Task: estimate the DFT (r2SCAN) result for a Ga atom (bonded to 4 O; to 5 O without the defect; 3.59 Å from the defect) at interstitial H (charge -1; as H on metal; nearest metals In at 1.9 Å, In at 2.3 Å, Ga at 3.2 Å, In at 3.2 Å and In at 3.3 Å) in low-density a-InGaZnO4 model with ρ = 5.53 g·cm⁻³ (remark: such values missed their lab check; a learned potential made the glass; usually not the lowest form at this charge).
Answer: ⁷¹Ga quadrupole coupling constant (C_Q) 17.0 MHz and electric field gradient asymmetry parameter 0.72

Task: estimate the DFT (r2SCAN) result for a Ga atom (bonded to 4 O; 3.36 Å from the defect) at interstitial H (charge -1; as H on metal; nearest metals Ga at 1.5 Å, Ga at 2.9 Å, Ga at 2.9 Å, Ga at 3.0 Å and Ga at 3.3 Å) in amorphous Ga2O3 (remark: such values missed their lab check; a learned potential made the glass; usually not the lowest form at this charge; the sign means little, as η is near 1).
Answer: ⁷¹Ga quadrupole coupling constant (C_Q) 29.3 MHz and electric field gradient asymmetry parameter 0.90